DFT results

Task: estimate the DFT (PBEsol) result for α-Al2O3 (space group R-3c).
Answer: ΔHf -3.11 eV per atom
When it is measured, the formation enthalpy is -1675.7 kJ/mol (corundum, single crystal, 298.15 K, combustion calorimetry).

Task: estimate the PBE+D3 result for orthorhombic tridymite (SiO2) (space group C2221) (remark: doubtful: it includes the strain energy of another functional's geometry).
Answer: ΔHf -2.59 eV per atom
Measurements on SiO2 (quartz, P3121) find a formation enthalpy of -209.9 kcal/mol (298 K).

Q: What does DFT (PBEsol) give for an isolated sheet of Sn4Te5SSe2?
A: The theoretical Eg is 0.00 eV.

Task: estimate the PBE+D3(BJ) result for an isolated sheet of vanadium tin sulfide (VSnS4) (space group P2/m) (1 ML).
Answer: cleavage energy Ecl 0.45 J/m2

Q: What does LDA (VWN) give for intermetallic WMo (001) (space group Imma) (d_slab = 8.9 Å) (remark: doubtful: it includes the strain energy of another functional's geometry)?
A: The surface energy is 3.46 J/m2.

Task: estimate the DFT (r2SCAN) result for the (100) surface of VWN2 (space group Imm2) (5.6 Å film).
Answer: avg. NN distance rNN 2.016 Å, distance between the top and bottom atomic planes of the slab 4.028 Å and min. internuclear distance 1.962 Å

Task: estimate the DFT (PBE) result for AgBiSCl2 (100) (space group Cmcm) (d_slab = 4.0 Å).
Answer: ionization potential 6.52 eV

Task: estimate the revPBE+D3(BJ) result for the (0001) surface of beta-Si3N4 (space group P63/m) (7.3 Å film).
Answer: ionization potential 5.67 eV